First-principles data

orthorhombic Ag2Au3Mg (Cmmm, No. 65) was studied in r2SCAN, where its mean Bader basin volume (Mg) equals 5.6 Å³, its mean Bader basin volume (Ag) equals 16.5 Å³ and its mean Bader basin volume (Au) equals 21.8 Å³.

Within r2SCAN, SrRhAl9 (P63/mmc) is found to have a mean Bader basin volume (Sr) of 19.6 Å³, a mean Bader basin volume (Rh) of 36.7 Å³ and a mean Bader basin volume (Al) of 16.3 Å³.

Within r2SCAN+rVV10, Cs2HfI6 (Fm-3m) is found to have a mean Bader basin volume (Cs) of 40.0 Å³, a mean Bader basin volume (Hf) of 13.9 Å³ and a mean Bader basin volume (I) of 49.0 Å³.

Within r2SCAN, monoclinic Co2Cu2Ni5 (C2/m, No. 12) is found to have a mean Bader basin volume (Co) of 10.4 Å³, a mean Bader basin volume (Ni) of 10.9 Å³ and a mean Bader basin volume (Cu) of 10.8 Å³.

Within r2SCAN+rVV10, monoclinic Ag2P2S6Zn (C2/c, No. 15) is found to have a mean Bader basin volume (Ag) of 20.6 Å³, a mean Bader basin volume (Zn) of 11.9 Å³, a mean Bader basin volume (P) of 11.3 Å³ and a mean Bader basin volume (S) of 24.7 Å³.

Within r2SCAN, hexagonal BaGa4Mg (P6/mmm, No. 191) is found to have a mean Bader basin volume (Ba) of 29.2 Å³, a mean Bader basin volume (Mg) of 7.1 Å³ and a mean Bader basin volume (Ga) of 25.2 Å³.

tetragonal CuGa4La2Pd3 (P-4m2, No. 115) was studied in r2SCAN, where its mean Bader basin volume (La) equals 22.1 Å³, its mean Bader basin volume (Pd) equals 22.1 Å³, its mean Bader basin volume (Cu) equals 16.6 Å³ and its mean Bader basin volume (Ga) equals 16.6 Å³.

Within r2SCAN+U+rVV10, monoclinic AgCl6Co2Tl (C2/c, No. 15) is found to have a mean Bader basin volume (Tl) of 29.9 Å³, a mean Bader basin volume (Ag) of 20.1 Å³, a mean Bader basin volume (Co) of 12.8 Å³ and a mean Bader basin volume (Cl) of 29.4 Å³.